Computed values

## wurtzite CdSe (P63mc), +6.75% shear strain between [0001] and [11-20]
EV93 results
hole conductivity effective mass (directional harmonic mean): 0.338 m₀
lab value: unstrained CdSe (P63mc): hole mass = 0.6 m_e

## RbKLiSb (P-6m2)
r²SCAN results
hole conductivity effective mass (directional harmonic mean): 0.742 m₀

## NaTaF6 (P42/mcm)
r²SCAN results
hole conductivity effective mass (directional harmonic mean): 4.545 m₀

## Ti2NbVO8F2 (Cm)
PBEsol results
remark: doubtful
hole conductivity effective mass (directional harmonic mean): 3.315 m₀

## C14H16Cl2N2O6 (P-1), at 4 GPa
r2SCAN+D3(BJ) results
hole conductivity effective mass (directional harmonic mean): 3.305 m₀

## InGaSTe (Ima2)
LDA results
hole conductivity effective mass (directional harmonic mean): 0.230 m₀

## Zn3InGaSe6 (R3)
TASK results
hole conductivity effective mass (directional harmonic mean): 0.504 m₀

## SrTaNO2 (Pmc21), -1% uniaxial strain along [010]
r²SCAN results
remark: doubtful
hole conductivity effective mass (directional harmonic mean): 0.729 m₀

## Fr4Mg2Se3O (Cm)
r²SCAN results
hole conductivity effective mass (directional harmonic mean): 2.842 m₀

## YAuOS (Cmme), under biaxial strain of +2% in the (001) plane
GLLB-SC results
hole conductivity effective mass (directional harmonic mean): 0.403 m₀

## AsH4Br (P4/nmm), at the lattice parameters of PH4Br
rev-vdW-DF2 results
remark: doubtful
hole conductivity effective mass (directional harmonic mean): 1.036 m₀

## Sr2Al2Te5 (P-3m1), at the lattice parameters of Ca2Al2Te5
r2SCAN+D3(BJ) results
hole conductivity effective mass (directional harmonic mean): 0.512 m₀

## Li2SrO2 (P-3m1)
mBEEF results
hole conductivity effective mass (directional harmonic mean): 1.168 m₀

## TiSn3S8 (R-3m)
PBEsol results
hole conductivity effective mass (directional harmonic mean): 0.797 m₀

## C12H12N2O2 (P-1), at a pressure of 3 GPa
r2SCAN+D3(BJ) results
hole conductivity effective mass (directional harmonic mean): 2.648 m₀

## Ga2AlPAs2 (P3m1)
PBEsol results
hole conductivity effective mass (directional harmonic mean): 0.161 m₀